Calculated properties

Formula & Space group & Case & Theory & Result \\
\hline
Ir$_{2}$MnGa & P4/mmm & keeping the Ir$_{2}$ZnGa lattice & r2SCAN+SOC & density of states within about 0.2 eV of the Fermi level 0.548 states/eV per atom; largest spin moment on one atom 3.806 μB; largest orbital moment on one atom, in size 0.044 μB \\
ordered W$_{0.375}$Mo$_{0.625}$ & Fmmm & - & HSEsol & density of states within about 0.2 eV of the Fermi level 0.446 states/eV per atom \\
Sr$_{2}$Li$_{2}$CoO$_{2}$S$_{2}$ & I4/mmm & -0.75% [001] uniaxial strain & r²SCAN & density of states within about 0.2 eV of the Fermi level 0.221 states/eV per atom; spin polarisation near the Fermi level -75.76 %; largest spin moment on one atom 2.208 μB; energy relative to the unstrained cell 0.457 meV/atom; uniaxial stress, positive in tension -0.584 GPa \\
LaP$_{2}$O$_{4}$I & P4/mmm & - & r²SCAN & density of states within about 0.2 eV of the Fermi level 0.267 states/eV per atom \\
Mo$_{3}$HfCN$_{3}$ & P4mm & keeping the Ti$_{3}$HfCN$_{3}$ lattice & r2SCAN+SOC & density of states within about 0.2 eV of the Fermi level 0.540 states/eV per atom \\
SrCaAuGa & R3m & - & PBEsol & density of states within about 0.2 eV of the Fermi level 0.731 states/eV per atom; mean Fermi velocity 4.060 10⁵ m/s; shear modulus (Hill average) 12.91 GPa; Young's modulus (Hill average) 33.14 GPa; elastic constant C11 75.64 GPa; elastic constant C12 28.01 GPa \\
Mg$_{2}$Pd$_{3}$As & R$\bar{3}$m & - & LDA & density of states within about 0.2 eV of the Fermi level 0.520 states/eV per atom \\
TiCu2Al & Fm-3m & -3% uniaxial strain along [110] & PBEsol & density of states within about 0.2 eV of the Fermi level 0.414 states/eV per atom; mean Fermi velocity 4.927 10⁵ m/s; energy relative to the unstrained cell 5.505 meV/atom; uniaxial stress, positive in tension -4.814 GPa \\